{"formula": "rhombohedral CoPt3Al4", "sg": "R3", "xc": "PBEsol", "bulk modulus [GPa]": 194}
{"formula": "cubic Mn5Al3", "sg": "Im-3m", "xc": "HSE06", "bulk modulus [GPa]": 78}
{"formula": "tetragonal CaCu2Sn", "sg": "P4/mmm", "xc": "PBEsol", "bulk modulus [GPa]": 69}
{"formula": "tetragonal Li3AgI4", "sg": "I-42m", "xc": "PBEsol", "bulk modulus [GPa]": 18}
{"formula": "cubic MoNiAl2", "sg": "Fm-3m", "xc": "MACE-MPA-0 (machine-learned potential)", "bulk modulus [GPa]": 168}
{"formula": "Zr3FeO", "sg": "Pm-3m", "xc": "PET-OMat-S (machine-learned potential)", "remark": "not the ground state", "bulk modulus [GPa]": 128}
{"formula": "Ba2SrTi3O9", "sg": "P3m1", "xc": "rigid-ion Morse (force field)", "remark": "doubtful", "bulk modulus [GPa]": 164}
{"formula": "monoclinic HfTa3Pd2Si4", "sg": "Cm", "xc": "MACE-MPA-0 (machine-learned potential)", "bulk modulus [GPa]": 240}